DFT results

With DD-PBE0 on HSE06 geometries, we obtain for a phosphorus substitutional on silicon complexed with a fluorine substitutional on oxygen in alpha-quartz SiO₂ (P3₂21) (charge -1, spin 1/2, about C1 symmetry, nucleus: O with 2 Si at 1.59 to 1.71 Å, 2.98 Å from the atom with the most spin) (remark: this charge is never the stable one) an isotropic ¹⁷O hyperfine coupling a of -57.5 MHz, an axial ¹⁷O hyperfine coupling b (A∥ = a + 2b) of -3.13 MHz, a quadrupole coupling eQVzz/h of ¹⁷O of -5.75 MHz and a net spin on the atom (in its Voronoi cell) of 0.027 electrons.

Calculations on interstitial hydrogen complexed with a fluorine substitutional on oxygen in baddeleyite-type HfO₂ (charge +1, spin 1/2, on the O site with 3 Hf at a mean 2.08 Å, about C1 symmetry, nucleus: O with 4 Hf at 2.12 to 2.29 Å, 2.13 Å from the atom with the most spin) with DD-PBE0 on HSE06 geometries (remark: this charge is never the stable one) yield an isotropic ¹⁷O hyperfine coupling a of -2.95 MHz, an axial ¹⁷O hyperfine coupling b (A∥ = a + 2b) of -7.04 MHz and a net spin on the atom (in its Voronoi cell) of 0.087 electrons.

With r2SCAN on HSE06 geometries, we obtain for a vacancy of Ga in β-Ga2O3 (C2/m) (charge 0, spin 1/2, on the Ga site with 4 O at a mean 1.84 Å, about C1 symmetry, nucleus: O with 1 O at 1.31 Å and 1 Ga at 1.99 Å, 1.31 Å from the atom with the most spin) (remark: this charge is never the stable one; in a test radical the isotropic part was over 25% off the all-electron value) an isotropic ¹⁷O hyperfine coupling a of -55.1 MHz and an axial ¹⁷O hyperfine coupling b (A∥ = a + 2b) of -66.9 MHz.

With r2SCAN on HSE06 geometries, we obtain for a vacancy on the aluminum sublattice in theta-Al₂O₃ (charge 0, spin 3/2, on the Al site with 4 O at a mean 1.77 Å, about C2 symmetry, nucleus: O with 4 Al at 1.81 to 2.03 Å, 2.63 Å from the atom with the most spin, mean of 4 alike) (remark: the ground state is unsure; in a test radical the isotropic part was over 25% off the all-electron value) an isotropic ¹⁷O hyperfine coupling a of -2.66 MHz and an axial ¹⁷O hyperfine coupling b (A∥ = a + 2b) of -2.15 MHz.

Calculations on a nitrogen substitutional on oxygen in anatase (TiO₂) (charge 0, spin 1/2, about C2v symmetry, nucleus: O with 3 Ti at 1.92 to 2.00 Å, 2.52 Å from the atom with the most spin, mean of 2 alike) with DD-PBE0 on HSE06 geometries (remark: this charge is never the stable one) yield an isotropic ¹⁷O hyperfine coupling a of -1.40 MHz, an axial ¹⁷O hyperfine coupling b (A∥ = a + 2b) of -2.45 MHz, a quadrupole coupling eQVzz/h of ¹⁷O of -1.13 MHz and a net spin on the atom (in its Voronoi cell) of 0.016 electrons.

Calculations on an oxygen–gallium divacancy in InGaZnO₄ (P2/m) (Ga and Zn ordered in rows, charge 0, spin 1/2, on the O site with 2 Ga and 2 Zn at a mean 1.99 Å, about C1 symmetry, nucleus: O with 1 Ga at 1.88 Å and 1 Zn at 1.99 Å, with the most spin) with DD-PBE0 on HSE06 geometries yield an isotropic ¹⁷O hyperfine coupling a of -46.0 MHz, an axial ¹⁷O hyperfine coupling b (A∥ = a + 2b) of -124 MHz, a quadrupole coupling eQVzz/h of ¹⁷O of -13.5 MHz and a net spin on the atom (in its Voronoi cell) of 0.824 electrons.